Calculations on Na<sub>2</sub>TiF<sub>6</sub> (space group P-31m, #162) (lattice fixed to that of Na<sub>2</sub>ZrF<sub>6</sub>) with LDA+U yield a theoretical lowest direct band-gap energy E<sub>dir</sub> of 5.294 eV.
With PBEsol, we obtain for Pt<sub>2</sub>CuAl (space group Pmmm, #47) an electronic density of states near the Fermi level (within about 0.2 eV) of 0.241 states/eV per atom, a mean Fermi velocity ⟨v<sub>F</sub>⟩ of 8.393 10⁵ m/s, a G<sub>H</sub> of 83.90 GPa, a Hill-averaged Young's modulus of 223.4 GPa, a relative energy E<sub>rel</sub> (reference: P4/mmm structure) of 22.83 meV atom⁻¹ and a ν<sub>H</sub> of 0.331.
Calculations on YSeCl (space group Pmmn, #59) (lattice fixed to that of YSCl) with vdW-DF yield a theoretical lowest direct band-gap energy E<sub>dir</sub> of 2.205 eV.
With PET-OMat-S+D3(BJ) (machine-learned potential), we obtain for ordered Sc<sub>0.4</sub>Ga<sub>0.2</sub>Al<sub>0.4</sub>N (space group I-4m2, #119) a volume of 12.1 Å³ per atom.